Calculated properties

Task: estimate the r²SCAN0 result for CrSr2O3 in Immm.
Answer: theoretical band gap 3.9 eV

Task: estimate the r²SCAN result for V12AgTm5K12Rb6O48 in C2/m.
Answer: volume 16 Å³/atom

Q: What does r²SCAN+rVV10 give for Ga3InSe5(11-1) in P1?
A: The surface energy is 0.5 J/m2.

Task: estimate the r²SCAN+rVV10 result for Re3WON7H4 in P3m1.
Answer: formation energy -0.5 eV/atom

Task: estimate the r²SCAN result for cubic TaNaO3.
Answer: density 6.82 g/cm³, energy above competing phases 24 meV/atom and cohesive energy 6.39 eV/atom
As measured, TaNaO3 (Pnma) has a density of 7.127 g/cm³ (single crystal).

Task: estimate the HSE06 result for Zn23Sr11Tl2O36 in P1.
Answer: formation energy -1.8 eV/atom

Q: What does the study of doping limits (r²SCAN, against HSE06's band edges) give for Au2SrO4 in I41/a?
A: The p-type doping limit above the valence-band top is -0.89 eV and the n-type doping limit below the conduction-band bottom is -0.15 eV.

Q: What does PBEsol give for Sc7Zr11HgB34Bi in P3m1?
A: The formation energy is -1.0 eV/atom.